Computed values

Calculations on BaSnSeS [P6<sub>3</sub>mc, hexagonal] with r2SCAN+rVV10 shifted to the HSE06 gap yield a theoretical E<sub>onset</sub> − E<sub>g</sub> of 0.32 eV, a direct absorption edge (α = 10 μm⁻¹) of 1.80 eV, an absorption coefficient at 589 nm from direct transitions of 26 per μm and an ideal PCE at 0.5 μm absorber thickness (direct transitions only) of 23.3 %. With r2SCAN+rVV10 shifted to the HSE06 gap, we obtain for Cs<sub>2</sub>NbCl<sub>6</sub> [I4/mmm, tetragonal] a theoretical E<sub>onset</sub> − E<sub>g</sub> of 0.01 eV, a direct absorption edge (α = 10 μm⁻¹) of 4.41 eV, an absorption coefficient at 589 nm from direct transitions of 1.6 per μm and an ideal PCE at 0.5 μm absorber thickness (direct transitions only) of 14.9 %. Calculations on Cu3DyS3 [R-3, No. 148] with r2SCAN shifted to the HSE06 gap (remark: 4f levels left out) yield a theoretical E<sub>onset</sub> − E<sub>g</sub> of 0.50 eV, a direct absorption edge (α = 10 μm⁻¹) of 2.94 eV, an absorption coefficient at 589 nm from direct transitions of 0.00 per μm and an ideal PCE at 0.5 μm absorber thickness (direct transitions only) of 8.2 %. Calculations on NiMnV<sub>4</sub>O<sub>12</sub> [C2, monoclinic] with r2SCAN+U shifted to the HSE06 gap yield a theoretical E<sub>onset</sub> − E<sub>g</sub> of 0.04 eV, a direct absorption edge (α = 10 μm⁻¹) of 3.01 eV, an absorption coefficient at 589 nm from direct transitions of 0.00 per μm and an ideal PCE at 0.5 μm absorber thickness (direct transitions only) of 7.7 %. Calculations on Mn5V(PO4)6 [P1] with r2SCAN+U shifted to the HSE06 gap yield a theoretical E<sub>onset</sub> − E<sub>g</sub> of 0.22 eV, a direct absorption edge (α = 10 μm⁻¹) of 2.45 eV, an absorption coefficient at 589 nm from direct transitions of 0.00 per μm and an ideal PCE at 0.5 μm absorber thickness (direct transitions only) of 15.1 %. With r2SCAN shifted to the HSE06 gap, we obtain for CeAgOTe [P4/nmm] a theoretical E<sub>onset</sub> − E<sub>g</sub> of 0.03 eV, a direct absorption edge (α = 10 μm⁻¹) of 3.77 eV, an absorption coefficient at 589 nm from direct transitions of 0.00 per μm and an ideal PCE at 0.5 μm absorber thickness (direct transitions only) of 13.0 %. Calculations on MnHBr<sub>4</sub> [P-1, triclinic] with r2SCAN+U+rVV10 shifted to the HSE06 gap yield a theoretical E<sub>onset</sub> − E<sub>g</sub> of 0.20 eV, a direct absorption edge (α = 10 μm⁻¹) of 1.72 eV, an absorption coefficient at 589 nm from direct transitions of 16 per μm and an ideal PCE at 0.5 μm absorber thickness (direct transitions only) of 25.9 %. Calculations on NaPdAuO<sub>4</sub> [Imma, orthorhombic] with r2SCAN shifted to the HSE06 gap yield a theoretical E<sub>onset</sub> − E<sub>g</sub> of 0.12 eV, a direct absorption edge (α = 10 μm⁻¹) of 2.42 eV, an absorption coefficient at 589 nm from direct transitions of 3.5 per μm and an ideal PCE at 0.5 μm absorber thickness (direct transitions only) of 29.1 %. Calculations on chalcopyrite zinc germanium arsenide [I-42d, tetragonal] with r2SCAN shifted to the HSE06 gap yield a theoretical E<sub>onset</sub> − E<sub>g</sub> of 0.12 eV, a direct absorption edge (α = 10 μm⁻¹) of 2.13 eV, an absorption coefficient at 589 nm from direct transitions of 9.0 per μm and an ideal PCE at 0.5 μm absorber thickness (direct transitions only) of 28.3 %. With r2SCAN+U shifted to the HSE06 gap, we obtain for MgFeV(P2O7)2 [P1] a theoretical E<sub>onset</sub> − E<sub>g</sub> of 0.05 eV, a direct absorption edge (α = 10 μm⁻¹) of 4.68 eV, an absorption coefficient at 589 nm from direct transitions of 0.00 per μm and an ideal PCE at 0.5 μm absorber thickness (direct transitions only) of 9.4 %. With r2SCAN shifted to the HSE06 gap, we obtain for Zn<sub>3</sub>MnSe<sub>4</sub> [I-42m, tetragonal] a theoretical E<sub>onset</sub> − E<sub>g</sub> of 0.10 eV, a direct absorption edge (α = 10 μm⁻¹) of 3.54 eV, an absorption coefficient at 589 nm from direct transitions of 0.00 per μm and an ideal PCE at 0.5 μm absorber thickness (direct transitions only) of 10.8 %. With r2SCAN+rVV10 shifted to the HSE06 gap, we obtain for ZrSnSe<sub>3</sub>S [Pmn2<sub>1</sub>, orthorhombic] a theoretical E<sub>onset</sub> − E<sub>g</sub> of 0.62 eV, a direct absorption edge (α = 10 μm⁻¹) of 1.70 eV, an absorption coefficient at 589 nm from direct transitions of 17 per μm and an ideal PCE at 0.5 μm absorber thickness (direct transitions only) of 9.7 %. With r2SCAN shifted to the HSE06 gap, we obtain for Na<sub>3</sub>YPu<sub>2</sub>S<sub>6</sub> [C2/m, monoclinic] a theoretical E<sub>onset</sub> − E<sub>g</sub> of 0.65 eV, a direct absorption edge (α = 10 μm⁻¹) of 2.82 eV, an absorption coefficient at 589 nm from direct transitions of 0.00 per μm and an ideal PCE at 0.5 μm absorber thickness (direct transitions only) of 7.6 %. Calculations on In<sub>2</sub>CrSbO<sub>8</sub> [Cmmm, orthorhombic] with r2SCAN+U shifted to the HSE06 gap yield a theoretical E<sub>onset</sub> − E<sub>g</sub> of 0.51 eV, a direct absorption edge (α = 10 μm⁻¹) of 2.29 eV, an absorption coefficient at 589 nm from direct transitions of 0.54 per μm and an ideal PCE at 0.5 μm absorber thickness (direct transitions only) of 14.6 %. With r2SCAN+U shifted to the HSE06 gap, we obtain for TiV(PO<sub>4</sub>)<sub>2</sub> [P1, triclinic] a theoretical E<sub>onset</sub> − E<sub>g</sub> of 0.02 eV, a direct absorption edge (α = 10 μm⁻¹) of 1.71 eV, an absorption coefficient at 589 nm from direct transitions of 1.2 per μm and an ideal PCE at 0.5 μm absorber thickness (direct transitions only) of 24.2 %. With r2SCAN+rVV10 shifted to the HSE06 gap, we obtain for NaBi<sub>2</sub>PaS<sub>6</sub> [R3, rhombohedral] a theoretical E<sub>onset</sub> − E<sub>g</sub> of 0.25 eV, a direct absorption edge (α = 10 μm⁻¹) of 2.83 eV, an absorption coefficient at 589 nm from direct transitions of 0.00 per μm and an ideal PCE at 0.5 μm absorber thickness (direct transitions only) of 8.7 %.